At the r²SCAN level, Pca2₁ Hf0.5Zr0.5O2 with 6.25% Ti on the cation sites ((001) film at -3% biaxial strain, one quasi-random Hf15Zr15Ti2O64 cell, single domain, axis 1 the long one and 3 along the polarization as counted from fluorite) (remark: not checked against measurements) shows an elastic constant C44 of 94 GPa, an elastic constant C55 of 105 GPa and an elastic constant C66 of 156 GPa.
At the LDA level, polar orthorhombic (Pca21) HfO2 with Al on 6.25% of the cation sites and Ta on 6.25% of the cation sites (stress-free, one quasi-random Hf28Al2Ta2O64 cell, single domain, axis 1 the long one and 3 along the polarization as counted from fluorite) (remark: not checked against measurements) shows an elastic constant C44 of 91 GPa, an elastic constant C55 of 91 GPa and an elastic constant C66 of 129 GPa.
According to r²SCAN, Al/F co-substituted polar orthorhombic HfO2, Al at 3.12% of the cation sublattice and F at 1.56% of the anion sublattice (stress-free, one quasi-random Hf31AlO63F cell, single domain, axis 1 the long one and 3 along the polarization as counted from fluorite) (remark: not checked against measurements) has an elastic constant C44 of 93 GPa, an elastic constant C55 of 85 GPa and an elastic constant C66 of 127 GPa.
At the LDA level, ZrO2:Ga (Pca2₁, 6.25% cation-site substitution, 1.56% of O sites vacant for charge balance) ((001) film at 0% biaxial strain, one quasi-random Zr30Ga2O63 cell, single domain, axis 1 the long one and 3 along the polarization as counted from fluorite) (remark: not checked against measurements) shows an elastic constant C44 of 68 GPa, an elastic constant C55 of 64 GPa and an elastic constant C66 of 103 GPa.